First-principles data

| crystal | space group | system | functional | remark | result |
|---|---|---|---|---|---|
| rock salt zirconium monocarbide | - | carbon-site bromine (Br<sub>C</sub>), sublattice concentration 1/16 | DFT (r2SCAN) | - | energy of substitution 1.7 eV |
| ordered In<sub>0.8</sub>Al<sub>0.2</sub>Sb (100) surface | I-4m2, #119 | thickness t = 4.6 Å | DFT-LDA | - | ionization potential (IP) 5.0 eV |
| Ga<sub>3</sub>Al<sub>2</sub>NP<sub>4</sub> | Cm, #8 | - | DFT (r2SCAN) | - | conduction-band effective mass 0.19 m0 |
| Mo-Al compound MoAl<sub>5</sub> | C2/c, #15 | aluminum-site silver (Ag<sub>Al</sub>) (next to 10 Al and 2 Mo), sublattice concentration 1/30 | DFT (PBEsol) | - | energy of substitution 0.2 eV |
| Mg<sub>6</sub>Ga<sub>2</sub>N (magnesium gallium nitride) | Fm-3m, #225 | (111) surface, thickness t = 19.8 Å | hybrid DFT (HSE06) | - | calculated bandgap energy 0.0 eV |
| BaScAuTe<sub>3</sub> (barium scandium gold telluride) | P2<sub>1</sub>/m, #11 | (110) surface, thickness t = 11.5 Å | hybrid DFT (HSE06) | - | ionization potential (IP) 4.7 eV |
| Mg-Sc-Co compound MgSc<sub>2</sub>Co | P4/mmm, #123 | (110) surface, thickness t = 4.4 Å | DFT (PBEsol) | - | electronic density of states near the Fermi level (within about 0.2 eV) 1.121 states/eV per atom; maximum spin magnetic moment on a single atom 0.000 μB |
| Nb-Pd-Ag compound NbPd<sub>9</sub>Ag<sub>2</sub> | P4/mmm, #123 | - | hybrid DFT (HSE06) | - | electronic density of states near the Fermi level (within about 0.4 eV) 0.511 states/eV per atom |
| W-Ir-Rh compound W<sub>2</sub>IrRh | P4/mmm, #123 | (110) surface, thickness t = 5.8 Å | hybrid DFT (HSE06) | - | calculated bandgap energy 0.0 eV |
| Ba<sub>2</sub>Ge<sub>6</sub>Te<sub>7</sub>Se | Cm, #8 | - | PET-OMat-S (machine-learned potential) | - | enthalpy of formation -0.5 eV per atom |
| K<sub>2</sub>MgGeSe<sub>4</sub> (100) surface | I-42m, #121 | thickness t = 11.9 Å | DFT (r2SCAN) | - | CBM depth below vacuum 3.6 eV |
| Ca-Y-Au compound Ca<sub>2</sub>Y<sub>2</sub>Au<sub>3</sub> | R-3m, #166 | - | PET-MAD-S 1.6 (machine-learned potential) | without LO-TO splitting | highest Γ-point phonon frequency 207 cm^-1 |
| Ta-Mo compound Ta<sub>4</sub>Mo<sub>3</sub> | R-3m, #166 | - | HSE03 | - | calculated bandgap energy 0.0 eV |
| ZrMn6AlIn5 | P-6m2 | - | DFT (r2SCAN) | - | crystal density 6.991 g/cm3; average nearest-neighbour interatomic distance 2.781 Å; unit cell dimension a 5.505 Å; cell parameter along the c axis 9.250 Å; average distance from In to its 6 nearest neighbors 2.869 Å |
| SrMoNiP<sub>2</sub> (strontium molybdenum nickel phosphide) | I-4m2, #119 | neutral interstitial carbon (C<sub>i</sub>), 25 atoms/cell | HISS | - | electronic density of states near the Fermi level (within about 0.4 eV) 0.283 states/eV per atom |
| Sr<sub>2</sub>RhNi<sub>3</sub>Sb<sub>4</sub> (strontium rhodium nickel antimonide) | C222, #21 | - | hybrid DFT (HSE06) | - | electronic density of states near the Fermi level (within about 0.4 eV) 0.431 states/eV per atom |